Calculations on Sc4Bi2SeS (I-4m2, #119) (in the In4Bi2SeS lattice) with HSE06 yield a calculated E_gap of 0.00 eV.